A (10-17)-oriented surface of Ta₂Cr₂C₃ [R-3m] (slab: large) was studied in the study of adsorption in BEEF-vdW (on RPBE's structures), where its BEEF-vdW ensemble uncertainty in the H adsorption energy equals 0.16 eV.
A (1 0 -1)-oriented surface of BeHf₆N₄ [C2/m] was studied in r²SCAN, where its γ_surf equals 1.6 J/m2.
NdYTe₂ [R3m] was studied in r2SCAN+rVV10, where its volume per atom equals 30 Å3/atom.
Within vdW-DF-cx, a (0 2 1)-oriented surface of TaTe₅ [Cmcm] is found to have a work function φ of 4.5 eV.